Calculated properties

TeSe2 (C2/m), +2% uniaxial strain along [001], other dimensions held by optB88-vdW (remark: without LO-TO splitting) → highest optical phonon frequency at Γ 176 cm⁻¹
B4N2PAs (P3m1) by PET-OMat-S (machine-learned potential) (remark: without LO-TO splitting) → highest optical phonon frequency at Γ 930 cm⁻¹